First-principles data

hydroxylated monoclinic HfO2(-111), with 2.3 terminal OH and 2.3 bridging OH per nm², surface O atom (bonded to 3 Hf, and to Si of the adsorbate; 1.4 Å below the adsorbate-free surface's top heavy atom) beside intact adsorbed SiH3(NMe2), coverage 0.76 per nm² / PBEsol ΔSCF on r2SCAN+rVV10 geometries (remark: its lab check passed, but had no case like this) / O 1s core ionization energy (relative to the vacuum level of the surface with no adsorbate, calibrated using one experimental peak) 535.81 eV / O 1s chemical shift referenced to the substrate's own O 1s line 0.47 eV
α-cristobalite SiO₂(101) with 4.9 Q³ silanols/nm², O atom (in C10H26MoN3O; bonded to H and Mo; accepting 2 H bonds from O, donating an H bond to O) of the adsorbed product of the step O-Mo(NtBu)2(NMe2)* + H2O → O-Mo(NtBu)(NHtBu)(NMe2)(OH)* (earlier: Mo(NtBu)2(NMe2)2 binds at O-H and loses NMe2 as HNMe2), adsorption density 0.61 nm⁻² / r2SCAN ΔSCF on r2SCAN+rVV10 geometries (remark: its lab check passed, but had no case like this; the product may have lower forms) / O 1s core ionization energy (relative to the vacuum level of the surface with no adsorbate, calibrated using one experimental peak) 536.43 eV / O 1s chemical shift referenced to the substrate's own O 1s line -1.55 eV / initial-state component of the O 1s binding energy shift with respect to the substrate line -0.87 eV / relaxation contribution to the O 1s chemical shift with respect to the substrate peak -0.68 eV
hydroxyl-covered wurtzite-type ZnO(0001) bearing 5.6 bridge-bonded OH groups per square nanometer, surface O atom (bonded to Zn, and to Sn of the adsorbate; 0.6 Å above the adsorbate-free surface's top heavy atom) beside the adsorbed product of the step O-H* + SnI4 → O-SnI3* + HI, adsorption density 0.92 nm⁻² / HSE06 ΔSCF on r2SCAN+rVV10 geometries (remark: its lab check passed, but had no case like this; the slab has an unscreened polarization field; the slab's own field lowers the top's lines by roughly 0.2 eV against the substrate's; the product may have lower forms) / O 1s core ionization energy (relative to the vacuum level of the surface with no adsorbate, calibrated using one experimental peak) 532.68 eV / O 1s chemical shift referenced to the substrate's own O 1s line -0.44 eV
hydroxylated α-Al2O3(0001), with 15.3 bridging OH per nm², O atom (in a molecule with no bond to the surface; bonded to H and O; accepting an H bond from O, donating an H bond to O) of intact adsorbed H2O2, coverage 0.73 per nm² / r2SCAN ΔSCF on r2SCAN+rVV10 geometries (remark: less sure, as electrons probably drifted into a level that the hole pulls down) / O 1s core ionization energy (relative to the vacuum level of the surface with no adsorbate, calibrated using one experimental peak) 538.21 eV / O 1s chemical shift referenced to the substrate's own O 1s line 3.97 eV / relaxation contribution to the O 1s chemical shift with respect to the substrate peak 1.01 eV